Calculated properties

Compound & Symmetry & Functional & Result \\
\hline
MgSc2In & Fm-3m & PET-OMAD-S (machine-learned potential) & polycrystalline shear modulus in the Voigt-Reuss-Hill approximation 25.48 GPa; Hill-averaged Young's modulus 66.89 GPa; single-crystal elastic constant C11 66.20 GPa; single-crystal elastic constant C12 56.09 GPa; single-crystal elastic constant C44 62.77 GPa; ν_VRH 0.312 \\
tetragonal Sc₂HfLi & P4/mmm, no. 123 & MACE-MPA-0 (machine-learned potential) & polycrystalline shear modulus in the Voigt-Reuss-Hill approximation 27.93 GPa; Hill-averaged Young's modulus 67.85 GPa; single-crystal elastic constant C11 120.9 GPa; single-crystal elastic constant C12 1.95 GPa; single-crystal elastic constant C13 26.84 GPa; single-crystal elastic constant C33 38.79 GPa \\